Calculated properties

At the r²SCAN+rVV10 level, the etch step (*NH)SiF2(CH3) + HF(g) → *NH2 + SiF3(CH3)(g) (HF breaking the last Si-N back bond) on hydroxylated α-cristobalite SiO2(101) (4.9 OH/nm², single silanols) (periodic slab with a lateral area of 1.63 nm²) shows a dipole moment change Δμz per cell (z pointing out of the surface, after minus before the step, any volatile product removed) of -0.09 e Å.
According to r²SCAN+rVV10, the reaction SiH4(g) + Cl* → SiH3* + HCl(g) (exchange with a surface group; the two bonds swap partners) at a surface Si atom on (111)-oriented Si surface capped with Cl atoms (periodic cell with a 1.15 nm² cross section) has a change in outward electric dipole moment per cell on forming the activated complex from the unreacted surface of 0.13 e Å, a transition-state Hirshfeld charge of the reacting chlorine atom of -0.14 e, a transition-state Hirshfeld charge of the reacting hydrogen atom of 0.00 e and a change in slab dipole per cell along the outward normal from before to after the step, once any volatile product has left of 0.11 e Å.
According to r²SCAN+rVV10, the etch step (*Ge)(*GeH)2GeF + HCl(g) → (*GeH)2GeClF + *GeH (HCl breaking the Ge-Ge back bond) on slab of Ge(110) whose top-layer atoms are each capped with one H (periodic slab with a lateral area of 1.36 nm²) has a change Δp in the outward component of the cell's electric dipole moment from the starting surface to the activated complex of -0.03 e Å, a transition-state Hirshfeld charge of the reacting chlorine atom of 0.05 e, a transition-state Hirshfeld charge of the reacting hydrogen atom of 0.04 e and an outward supercell dipole with surface-bound products minus that of the starting surface of -0.27 e Å.